## Mg5ZnSc3As6 in #146
DFT (PBEsol) results
remark: doubtful: the cell and its end members may not have kept one structure
energy of mixing from Mg2ScAs2 and Zn2ScAs2 in the P-3m1 structure: 0.211 meV/atom

## TiCo6Sn6 in #191
DFT (PBEsol) results
energy of formation: -0.14 eV per atom

## V2ReMoS8 in #25, neutral S-site vacancy (v_S) (next to 2 Mo and 1 V), 24 atoms per supercell
rVV10 results
density of states within about 0.4 eV of the Fermi level: 0.327 states/eV per atom
spin polarisation near the Fermi level: -1.94 %
net spin moment of the cell: 0.241 μB
largest spin moment on one atom: 0.132 μB

## In5GaTeSe5 in #156, neutral H at an interstitial site (H_i), 36-atom cell, μi = μi(pure element)
r2SCAN+rVV10 results
remark: doubtful: it includes the strain energy of another functional's geometry
defect formation energy: 1.87 eV

## RhCu2In in #123, Rh-site Ag (AgRh), 1 in every 8 substituted
HSE06 hybrid DFT results
density of states within about 0.4 eV of the Fermi level: 0.224 states/eV per atom

## RuPt4Pd3 in #139
DFT (PBEsol) results
bulk modulus: 262 GPa

## Sr2Ni4GeSi(10-10) surface in #164, 10.5 Å thick
r2SCAN meta-GGA results
surface energy: 1.54 J/m²

## NbIr2Cu(100) surface in #139, 7.9 Å thick
r2SCAN+SOC results
work function: 4.63 eV

## CoPt2(10-10) surface in #189, 12.6 Å thick
HSE06 hybrid DFT results
net moment: 1.00 μB per atom

## GaAlAsSb in #26
TASK results
calculated smallest direct gap: 1.029 eV

## Pt8In(100) surface in #139, 16.8 Å thick
HSE12s results
calculated band gap: 0.00 eV

## NbSiC2 in Pmn21, (100) surface, 4.8 Å film
MVS results
work function: 4.35 eV

## molybdenum(IV) bromide in #12
rVV10 results
volume: 27.6 Å³ per atom

## SrTl(110) surface in #221, 14.2 Å thick
DFT (PBEsol) results
surface energy: 0.57 J/m²

## Pt4GaSi in P4/mmm, neutral Si-on-Pt antisite, 24-atom cell
vdW-DF-cx results
density of states within about 0.4 eV of the Fermi level: 0.357 states/eV per atom

## BaLaAgS3 in #63, S-site Br (BrS) (5-fold site), 1 in every 18 substituted
HSE06 hybrid DFT results
remark: doubtful: it includes the strain energy of another functional's geometry
substitution energy: 0.93 eV